Computed values

Within HSE06+D3, Br2 I1 Si1 in C2/m, No. 12 is found to have a calculated smallest direct gap of 4.654 eV and a hole mass (harmonic mean over directions) of 1.757 m_e.
Within SevenNet-0 (machine-learned potential), Ba1 Ga2 Mg5 in Immm, No. 71 is found to have a bulk modulus of 32 GPa.
Within HSE06+D3(BJ), Nb3 S4 Se4 Ti1 in P3m1, No. 156 (under 6 GPa pressure) is found to have a calculated band gap of 0.00 eV.
Within SCAN+rVV10, C4 Cr3 Nb1 in Pm-3m, No. 221 ((001) in-plane biaxial strain of -3%) (remark: doubtful) is found to have an energy relative to the unstrained cell of 33.81 meV/atom and a mean in-plane stress, positive in tension of -20.37 GPa.
Within MACE-MPA-0 (machine-learned potential), Cs2 Na1 O9 Ta3 in P-3m1, No. 164 is found to have a formation energy of -2.60 eV/atom.
TlICl6 in R-3m was studied in mBEEF, where its hole mass (harmonic mean over directions) equals 2.458 m_e.
Ag2 Co4 Nb1 Ti1 in P-4m2, No. 115 was studied in r²SCAN (remark: doubtful: the cells may be in different spin or electronic states, so their differences needn't come from the stated change), where its density of states within about 0.2 eV of the Fermi level equals 0.460 states/eV per atom, its spin polarisation near the Fermi level equals -50.23 % and its largest spin moment on one atom equals 1.264 μB.
Al4 Ga2 N3 P3 in P3m1, No. 156 was studied in GGA-PBEsol, where its lowest optical phonon at the zone centre (negative if imaginary) equals 56.23 cm⁻¹.
Within r²SCAN, Cl6 Mn1 Na2 Zn1 in R3, No. 146 (cell parameters taken from Na2CdMnCl6) is found to have a calculated band gap of 2.72 eV.
Within r²SCAN, Cr3 N1 Pt1 in P-4m2, No. 115 is found to have a volume of 12.4 Å³/atom.
In2Si5 in R-3m was studied in PET-OMat-S (machine-learned potential), where its volume equals 19.9 Å³/atom.
Within GGA-PBEsol, beta-copper gallium oxide (ε_[001] = -1.6%, uniaxial) is found to have an energy relative to the unstrained cell of 1.252 meV/atom and a uniaxial stress, positive in tension of -2.063 GPa.